DFT results

first transition state in the aqueous cleavage of the Ga-O bond of Ga(OH)2(H2O)-OSi(OH)3 (a cluster model of a silicate of Ga) by H3PO4, 3 further explicit waters, etchant at 1 mol/L, a path on which the metal first binds the new group; at this point: Ga-O forms and H transfer | ωB97M-V/SMD//B3LYP-D4 | Ga-O Wiberg bond order (bond to the leaving group) 0.63 | intrinsic atomic orbital charge on the central Ga 1.40 e | intrinsic atomic orbital charge on the leaving O -1.01 e | Ga-O Wiberg bond order (forming bond) 0.05